First-principles data

Crystal; Case; Theory; Remark; Mean QTAIM (Bader) atomic charge of added H bonded to 1 Ge [e]; Mean H-Ge bond distance for added H coordinated to 1 Ge [angstrom]
initially bare Si0.5Ge0.5(100), with buckled dimers (p(2×2)), after adsorbing 6.5 HF per nm²; 1.23 nm² cell; r²SCAN+rVV10; "a rebuilt layer, which a real surface needn't reach; one random arrangement of the alloy"; -0.27; 1.527